DFT results

## ordered CdCl1.5Br0.5 (P-6m2, no. 187)
PBEsol+D3(BJ) results
lowest Γ-point phonon frequency excluding acoustic modes (imaginary reported as negative): -41.93 cm^-1

## Mg4GeSiO8 (P3m1, no. 156), +1.5% biaxial strain in the (0001) plane
PBE results
unit-cell parameter a: 6.128 Å
c-axis lattice parameter: 4.880 Å
volumetric mass density: 3.410 g/cc
mean nearest-neighbor separation: 1.830 Å
min. Mg–1NN distance: 2.060 Å
longest Mg bond length in the first coordination shell: 2.324 Å